1. ZnIn2SnP4 in No. 121: a learned potential, on slabs that it relaxed and DFT didn't ⟨γ⟩_Wulff (MLIP-relaxed slabs, not DFT-relaxed) 0.96 J/m^2, Wulff area fraction of the main facet family from slabs relaxed with a machine-learning potential but not with DFT 43 %, Wulff shape flatness (MLIP-relaxed slabs, no DFT relaxation) 1, elongation of the equilibrium crystal shape from slabs relaxed with a machine-learned potential rather than DFT 1.03, sphericity Ψ of the Wulff construction from slabs optimized with a machine-learned interatomic potential and not with DFT 0.949
2. Ta3Te4Se2 in No. 12: r2SCAN+rVV10 energy of exfoliation 25.91 meV/Å²
3. Cd2TeSe in No. 122: HSE06 theoretical min. direct gap 1.41 eV, theoretical Eg^SOC 1.20 eV, calculated density 5.60 g/cc, energy relative to competing phases 9 meV/atom
4. ErPd2Si2 in No. 139: r²SCAN heat of formation -0.96 eV per atom
5. CuIn5Te8 in No. 111: r2SCAN+rVV10 total magnetic moment per atom 0.00 μ_B/atom
6. ScHf3Si4 in No. 25: r²SCAN theoretical bandgap energy 0.00 eV
7. Ag4Hg3Sn2Se9 in P1: r²SCAN total magnetic moment per atom 0.00 μ_B/atom
8. Ag2GeO3 in No. 19: the study of doping limits (r2SCAN, against HSE06's band edges) n-type doping limit below the CBM -0.40 eV, p-type pinning level E_pin − E_VBM -0.37 eV
9. La3ZrO in No. 221: r2SCAN+rVV10 theoretical bandgap energy 0.00 eV
10. AlCl3 in No. 12: r²SCAN r2SCAN-calculated ε_inf 2.85
11. Ge8Te7Se in No. 160: r2SCAN+rVV10 average volume per atom 26.8 A^3/atom
12. Hf2TaSi2 in P4/mbm, (001) surface, slab: large: the study of adsorption in BEEF-vdW (on RPBE's structures) standard deviation of the hydrogen adsorption energy over the BEEF-vdW ensemble 0.08 eV
13. MgMnF6 in No. 148: r2SCAN+U heat of formation -3.05 eV per atom
14. antiperovskite Sr3SnO: HSEsol theoretical bandgap energy 0.08 eV
15. Nb54O in No. 115, no spin: r²SCAN heat of formation -0.06 eV per atom
16. TiSnO4 in Pmn21: HSE06 theoretical bandgap energy 3.49 eV
17. InAlN2 in Pna21: HSEsol theoretical bandgap energy 2.87 eV [expt.: Al0.5In0.5N (alloy, wurtzite, P63mc): optical gap 2.56 eV (film, sputtered on sapphire, degenerate n-type 10^20-10^21 cm-3, Burstein-Moss shifted)]
18. RbCuMnSe2 in No. 119: r2SCAN+rVV10 K0 36 GPa
19. HfCoSi in No. 62: r²SCAN K0 181 GPa
20. (010) VW surface in No. 65: r²SCAN surface formation energy 3.12 J/m^2
21. (112) K2Au3 surface in No. 71: r²SCAN surface formation energy 0.39 J/m^2
22. CsTbS2 in No. 194: rev-vdW-DF2 calculated density 5.15 g/cc, energy relative to competing phases -148 meV/atom
23. Ta48Ge16N in No. 1, no spin: r²SCAN average volume per atom 17.1 A^3/atom
24. (11-1) NiTeO4 surface in No. 14: r2SCAN+U+rVV10 surface formation energy 1.29 J/m^2
25. (10-12) BaCu2GeS4 surface in No. 152: r2SCAN+rVV10 (remark: about 0.3 eV less on a face of like energy) semi-local DFT electron affinity (EA) 3.43 eV, ionisation energy I at the semilocal level 4.92 eV
26. Bi2MnSe4 in R-3m: HSE06 theoretical min. direct gap 1.16 eV
27. CsMoN2 in Pbcm: r²SCAN elongation of the Wulff shape 1.006, flatness of the equilibrium crystal shape 1.02, surface area fraction of the dominant form on the equilibrium crystal shape 52 %, Wulff-averaged surface energy 0.58 J/m^2, nanoparticle formation energy (size 5 nm) -0.487 eV per atom, Wulff crystal sphericity 0.86
28. CuV2O6 in P-1: HSE06 average volume per atom 13.1 A^3/atom
29. Ba3SnO5 in No. 140: HSE06 theoretical min. direct gap 2.90 eV, theoretical Eg^SOC 2.88 eV
30. TiSi2O6 in No. 15: HSEsol theoretical min. direct gap 5.39 eV, calculated density 3.23 g/cc
31. SrGaSiH in No. 156: r2SCAN+rVV10 total magnetic moment per atom 0.00 μ_B/atom
32. ZrRhCu2 in No. 59: r²SCAN total magnetic moment per atom 0.00 μ_B/atom